{"formula": "ReB2", "sg": "R-3m", "xc": "GGA-PBEsol", "density of states within about 0.2 eV of the Fermi level [states/eV per atom]": 0.276}
{"formula": "TaAl3", "sg": "Pm-3m", "xc": "vdW-DF3-opt2", "lowest optical phonon at the zone centre (negative if imaginary) [cm⁻¹]": 190.5}